Simulation summary

## monoclinic BeZn2MgS4 in Pc
r²SCAN, without spin-orbit coupling, over all directions results
mean electron mass: 0.29 electron masses

## triclinic Cs3KTe2O6 in P-1
r²SCAN+rVV10 results
mean electron mass: 3.23 electron masses

## orthorhombic Ga2S3 in Cmc21
r²SCAN+rVV10, without spin-orbit coupling, over all directions results
mean electron mass: 0.42 electron masses

## orthorhombic ZnMg4O5 in Cmcm
HSE06 with spin-orbit coupling where it matters, over all directions results
mean electron mass: 0.35 electron masses